{"compound": "Bi2O3", "space_group": "Pbcn", "system": "(210) surface", "method": "r2SCAN meta-GGA", "surface energy [J/m²]": 0.36}
{"compound": "rhombohedral Ba4Ce2BiNbO12 (0001)", "space_group": "R-3", "method": "r2SCAN meta-GGA", "remark": "may be polar", "surface energy [J/m²]": 1.52}
{"compound": "CuMnSe2", "space_group": "I-42d", "system": "(110) surface", "method": "r2SCAN meta-GGA", "surface energy [J/m²]": 0.47}
{"compound": "monoclinic Rb3Sc8S12 (001)", "space_group": "C2/m", "method": "r2SCAN+rVV10", "surface energy [J/m²]": 0.54}
{"compound": "WMoSe2S2", "space_group": "P-6m2", "system": "(10-15) surface", "method": "r2SCAN+rVV10", "remark": "may be polar", "surface energy [J/m²]": 1.14}
{"compound": "tetragonal Re5B2P (114)", "space_group": "I4/mcm", "method": "r2SCAN meta-GGA", "surface energy [J/m²]": 2.27}
{"compound": "trigonal U4Zr5C9 (2-1-13)", "space_group": "P-31m", "method": "r2SCAN meta-GGA", "surface energy [J/m²]": 1.81}
{"compound": "Pt2In2O7", "space_group": "Fd-3m", "system": "(111) surface", "method": "r2SCAN+U", "remark": "may be polar", "surface energy [J/m²]": 1.77}